SiH3SiHSiH3 adsorbed on Ni-terminated δ-Ni2Si(100) (axes b < a < c) precovered with 2.9 CH2CHCH2 per nm² (1.05 nm² cell) was studied in r2SCAN+rVV10//rev-vdW-DF2 (remark: the same calculation in rev-vdW-DF2 missed its lab check on clean surfaces; the layer rearranges into a higher form than its reference, and a lower one may exist; an adsorbate has partly split; an adsorbed state may be short-lived), where its formation energy referenced to gas-phase SiH$_4$ and H$_2$ equals -2.15 eV.